Simulation summary

formula, functional, remark, "[1-10] diffusion activation energy, migration plus any defect formation [eV]", "[33-2] diffusion activation energy, migration plus any defect formation [eV]", activation energy in the easiest direction minus the bulk value [eV], "activation energy in the easiest direction minus the bulk value, plus the segregation energy [eV]"
indium diffusion along the Σ11 (113)[1-10] symmetric tilt grain boundary in face-centered cubic rhodium, RPBE, the same calculation in r2SCAN missed its lab check, 2.26, 2.91, -0.90, -1.24